Computed values

[DFT-r2SCAN] GaPdSc2 in P4/mmm: optical dielectric constant (real part, 633 nm) = -3.2, absorptive part ε_2 of the complex permittivity for 633 nm light = 14
[DFT-r2SCAN] NiMnP4 in P2/m: optical dielectric constant (real part, 633 nm) = 13, absorptive part ε_2 of the complex permittivity for 633 nm light = 25
[DFT-r2SCAN] SnMgEr in I4/mmm: optical dielectric constant (real part, 633 nm) = 7.1, absorptive part ε_2 of the complex permittivity for 633 nm light = 15
[DFT-r2SCAN] AuZrHfN in Cmcm: optical dielectric constant (real part, 633 nm) = -0.73, absorptive part ε_2 of the complex permittivity for 633 nm light = 22
[DFT-r2SCAN] Hf4Al3C6 in P63/mmc: optical dielectric constant (real part, 633 nm) = 6.7, absorptive part ε_2 of the complex permittivity for 633 nm light = 4.6
[DFT-r2SCAN] Sc3CuAl3Si2 in P-62m: optical dielectric constant (real part, 633 nm) = 6.0, absorptive part ε_2 of the complex permittivity for 633 nm light = 26
[DFT-r2SCAN] Co9VTa2 in P4/mmm: optical dielectric constant (real part, 633 nm) = 11, absorptive part ε_2 of the complex permittivity for 633 nm light = 46
[DFT-r2SCAN] Zn3Au6Ca in P1: optical dielectric constant (real part, 633 nm) = -15, absorptive part ε_2 of the complex permittivity for 633 nm light = 10